- BaAgZnSn$_{2}$ [I-4m2]: r2SCAN absorption cross section per particle volume (C$_{abs}$/V) for a small sphere immersed in water, 400 to 700 nm 13 μm²/μm³, absorption cross section per particle volume (C$_{abs}$/V) for a small sphere immersed in water, 700 to 1350 nm 7.3 μm²/μm³
- Sc$_{4}$Ni$_{2}$PdAg [R-3m]: r2SCAN absorption cross section per particle volume (C$_{abs}$/V) for a small sphere immersed in water, 400 to 700 nm 24 μm²/μm³, absorption cross section per particle volume (C$_{abs}$/V) for a small sphere immersed in water, 700 to 1350 nm 9.7 μm²/μm³
- Mg4Pt7Ge6 [Im-3m]: r2SCAN absorption cross section per particle volume (C$_{abs}$/V) for a small sphere immersed in water, 400 to 700 nm 13 μm²/μm³, absorption cross section per particle volume (C$_{abs}$/V) for a small sphere immersed in water, 700 to 1350 nm 4.6 μm²/μm³
- Li$_{8}$InO$_{6}$ [R-3]: r2SCAN absorption cross section per particle volume (C$_{abs}$/V) for a small sphere immersed in water, 400 to 700 nm 5.3 μm²/μm³, absorption cross section per particle volume (C$_{abs}$/V) for a small sphere immersed in water, 700 to 1350 nm 18 μm²/μm³
- Y$_{4}$Ir$_{7}$Si$_{6}$ [Im-3m]: r2SCAN absorption cross section per particle volume (C$_{abs}$/V) for a small sphere immersed in water, 400 to 700 nm 7.7 μm²/μm³, absorption cross section per particle volume (C$_{abs}$/V) for a small sphere immersed in water, 700 to 1350 nm 3.3 μm²/μm³
- Ti$_{3}$Ir$_{2}$Pd [P4/mmm]: r2SCAN absorption cross section per particle volume (C$_{abs}$/V) for a small sphere immersed in water, 400 to 700 nm 11 μm²/μm³, absorption cross section per particle volume (C$_{abs}$/V) for a small sphere immersed in water, 700 to 1350 nm 5.1 μm²/μm³
- Pd$_{3}$Pt [I4/mmm]: r2SCAN absorption cross section per particle volume (C$_{abs}$/V) for a small sphere immersed in water, 400 to 700 nm 13 μm²/μm³, absorption cross section per particle volume (C$_{abs}$/V) for a small sphere immersed in water, 700 to 1350 nm 2.6 μm²/μm³
- Hf$_{6}$C$_{5}$ [C2/m]: r2SCAN absorption cross section per particle volume (C$_{abs}$/V) for a small sphere immersed in water, 400 to 700 nm 14 μm²/μm³, absorption cross section per particle volume (C$_{abs}$/V) for a small sphere immersed in water, 700 to 1350 nm 7.3 μm²/μm³
- Sc$_{3}$ZrP$_{4}$ [Cmmm]: r2SCAN absorption cross section per particle volume (C$_{abs}$/V) for a small sphere immersed in water, 400 to 700 nm 13 μm²/μm³, absorption cross section per particle volume (C$_{abs}$/V) for a small sphere immersed in water, 700 to 1350 nm 8.8 μm²/μm³
- TiNbAuAl [Pmmm]: r2SCAN absorption cross section per particle volume (C$_{abs}$/V) for a small sphere immersed in water, 400 to 700 nm 16 μm²/μm³, absorption cross section per particle volume (C$_{abs}$/V) for a small sphere immersed in water, 700 to 1350 nm 5.4 μm²/μm³
- YSc$_{2}$MgPt$_{4}$ [R-3m]: r2SCAN absorption cross section per particle volume (C$_{abs}$/V) for a small sphere immersed in water, 400 to 700 nm 29 μm²/μm³, absorption cross section per particle volume (C$_{abs}$/V) for a small sphere immersed in water, 700 to 1350 nm 4.3 μm²/μm³
- Mg$_{3}$RhSn [Cmcm]: r2SCAN absorption cross section per particle volume (C$_{abs}$/V) for a small sphere immersed in water, 400 to 700 nm 15 μm²/μm³, absorption cross section per particle volume (C$_{abs}$/V) for a small sphere immersed in water, 700 to 1350 nm 6.6 μm²/μm³
- La$_{2}$Zn$_{4}$Ga$_{3}$Ge [P-4m2]: r2SCAN absorption cross section per particle volume (C$_{abs}$/V) for a small sphere immersed in water, 400 to 700 nm 12 μm²/μm³, absorption cross section per particle volume (C$_{abs}$/V) for a small sphere immersed in water, 700 to 1350 nm 5.3 μm²/μm³
- BaAu$_{12}$ [I4/mmm]: r2SCAN absorption cross section per particle volume (C$_{abs}$/V) for a small sphere immersed in water, 400 to 700 nm 27 μm²/μm³, absorption cross section per particle volume (C$_{abs}$/V) for a small sphere immersed in water, 700 to 1350 nm 4.0 μm²/μm³
- Co$_{2}$ZnC [R-3m]: r2SCAN absorption cross section per particle volume (C$_{abs}$/V) for a small sphere immersed in water, 400 to 700 nm 12 μm²/μm³, absorption cross section per particle volume (C$_{abs}$/V) for a small sphere immersed in water, 700 to 1350 nm 4.6 μm²/μm³
- CaNiSi$_{2}$ [P6$_{3}$/mmc]: r2SCAN absorption cross section per particle volume (C$_{abs}$/V) for a small sphere immersed in water, 400 to 700 nm 17 μm²/μm³, absorption cross section per particle volume (C$_{abs}$/V) for a small sphere immersed in water, 700 to 1350 nm 12 μm²/μm³
- Ru$_{4}$Al$_{3}$Ge [Pmmm]: r2SCAN absorption cross section per particle volume (C$_{abs}$/V) for a small sphere immersed in water, 400 to 700 nm 17 μm²/μm³, absorption cross section per particle volume (C$_{abs}$/V) for a small sphere immersed in water, 700 to 1350 nm 11 μm²/μm³
- germanium [I4/mmm]: r2SCAN absorption cross section per particle volume (C$_{abs}$/V) for a small sphere immersed in water, 400 to 700 nm 4.7 μm²/μm³, absorption cross section per particle volume (C$_{abs}$/V) for a small sphere immersed in water, 700 to 1350 nm 0.85 μm²/μm³
- Sr$_{3}$GaAlSn$_{2}$ [Imm2]: r2SCAN absorption cross section per particle volume (C$_{abs}$/V) for a small sphere immersed in water, 400 to 700 nm 12 μm²/μm³, absorption cross section per particle volume (C$_{abs}$/V) for a small sphere immersed in water, 700 to 1350 nm 3.8 μm²/μm³
- Lu$_{3}$C$_{2}$H [Immm]: r2SCAN absorption cross section per particle volume (C$_{abs}$/V) for a small sphere immersed in water, 400 to 700 nm 12 μm²/μm³, absorption cross section per particle volume (C$_{abs}$/V) for a small sphere immersed in water, 700 to 1350 nm 4.8 μm²/μm³
- AcPt$_{2}$Si$_{2}$ [P4/nmm]: r2SCAN absorption cross section per particle volume (C$_{abs}$/V) for a small sphere immersed in water, 400 to 700 nm 22 μm²/μm³, absorption cross section per particle volume (C$_{abs}$/V) for a small sphere immersed in water, 700 to 1350 nm 7.3 μm²/μm³
- Zr$_{4}$GeTe$_{5}$ [C2/m]: r2SCAN+rVV10 absorption cross section per particle volume (C$_{abs}$/V) for a small sphere immersed in water, 400 to 700 nm 16 μm²/μm³, absorption cross section per particle volume (C$_{abs}$/V) for a small sphere immersed in water, 700 to 1350 nm 5.9 μm²/μm³
- CaPt$_{2}$Zn [R-3m]: r2SCAN absorption cross section per particle volume (C$_{abs}$/V) for a small sphere immersed in water, 400 to 700 nm 17 μm²/μm³, absorption cross section per particle volume (C$_{abs}$/V) for a small sphere immersed in water, 700 to 1350 nm 5.3 μm²/μm³
- BaZrAs2 [R3m]: r2SCAN+rVV10 absorption cross section per particle volume (C$_{abs}$/V) for a small sphere immersed in water, 400 to 700 nm 13 μm²/μm³, absorption cross section per particle volume (C$_{abs}$/V) for a small sphere immersed in water, 700 to 1350 nm 5.4 μm²/μm³